Computed values

Crystal; Space group; Case; Method; Remark; Result
HfSn2SSe5; -; two-dimensional structure; LDA; -; ionization potential 6.00 eV
Ti2SiV; P4/mmm; -; WC; doubtful; mean Fermi velocity 2.224 10⁵ m/s